Computed values

Compound  System  Method  Remark  Result
rutile-structured TiO₂ with Ti-site co-substitution of 2 Mg and 4 Sb per 12-f.u. supercell  lowest arrangement found, stress-free, space group Pmmn  PBEsol  not checked against measurements  frequency of the lowest optical mode at Γ in the 36-atom cell without LO-TO splitting 48 cm-1; maximum zone-center optical frequency ω_max for the 36-atom cell excluding LO-TO splitting 798 cm-1
perovskite-type SrTiO₃/CaTiO₃ superlattice with (110) interfaces  period: 2 + 2 cation planes, stress: zero, space group: P1̄  PBEsol  not checked against measurements  frequency of the lowest optical mode at Γ in the 80-atom cell without LO-TO splitting 33 cm-1; maximum zone-center optical frequency ω_max for the 80-atom cell excluding LO-TO splitting 808 cm-1
rutile TiO2 with 1 Zn for Ti and 1 W for Ti in 16 formula units  lowest arrangement found, stress-free, space group Fmm2  PBEsol  not checked against measurements; its symmetry isn't settled; a negative frequency is imaginary  frequency of the lowest optical mode at Γ in the 48-atom cell without LO-TO splitting -9 cm-1; maximum zone-center optical frequency ω_max for the 48-atom cell excluding LO-TO splitting 856 cm-1
(Sc, P) co-doped anatase TiO₂ (1 Sc_Ti + 1 P_Ti in 16 f.u.)  most stable of the configurations tested, unstressed, P1 space group  PBEsol  not checked against measurements  frequency of the lowest optical mode at Γ in the 48-atom cell without LO-TO splitting 43 cm-1; maximum zone-center optical frequency ω_max for the 48-atom cell excluding LO-TO splitting 1002 cm-1